At the transition-state theory on r2SCAN+rVV10 (no better than guessing on published processes) level, the initial uptake of tricarbonyl(2,3-dimethylbutadiene)ruthenium with no inhibitor on bare Ru(0001) versus chlorinated monoclinic HfO2(-111), with 2.3 terminal Cl and 6.9 bridging Cl per nm² (P_prec = 10 Pa) (remark: this method missed its lab check on sticking probabilities; first steps on ideal surfaces, not a film's selectivity; this approach missed its lab check on selectivity; uptake on Ru(0001) may be too high) shows a lg of the Ru(0001)/chlorinated HfO2 uptake rate ratio at 150 °C of 18.5, a lg of the Ru(0001)/chlorinated HfO2 uptake rate ratio at 250 °C of 15.7 and a lg of the Ru(0001)/chlorinated HfO2 uptake rate ratio at 350 °C of 13.9.